Simulation summary

compound & system & theory & remark & log10 of an upper bound on the total one-step unimolecular decomposition rate by way of monomers in s⁻¹ at 100 °C & log10 of an upper bound on the total one-step unimolecular decomposition rate by way of monomers in s⁻¹ at 200 °C & log10 of an upper bound on the total one-step unimolecular decomposition rate by way of monomers in s⁻¹ at 300 °C & log10 of an upper bound on the total one-step unimolecular decomposition rate by way of monomers in s⁻¹ at 400 °C \\
\hline
gaseous CuCl & 10 Pa in 100 Pa N2 & unimolecular rate theory on CCSD(T)//PBE0-D3(BJ) & the same calculation in ωB97M-V missed its lab check on main-group rates; the vapour is mostly oligomers, which may decompose faster; faster routes may be missing; the program warned about an electronic state & -60.5 & -44.6 & -34.3 & -27.0 \\